Calculations on a chromium adatom on rhodium (111) with r²SCAN+rVV10 (remark: this method missed its lab check on barriers; functionals disagree on its spin; the slab's magnetism may be an artefact) yield a surface migration energy by the hopping mechanism, easiest direction of 0.105 eV. Calculations on an adsorbed Ti monomer on compressively strained Ta(110) (1.5%, biaxial) with r²SCAN+rVV10 (remark: not checked against measurements; functionals disagree on its spin) yield a surface migration energy by the hopping mechanism, easiest direction of 0.137 eV. With HSE06//r²SCAN+rVV10, we obtain for an adsorbed In monomer on Si(100)-(2×1) with one H at each end of every surface dimer (remark: the same calculation in r2SCAN+rVV10 missed its lab check on barriers; may depend on the cell and k-mesh) a surface migration energy by the hopping mechanism, easiest direction of 0.241 eV and an adatom migration barrier for hopping in the second most favorable direction of 0.268 eV.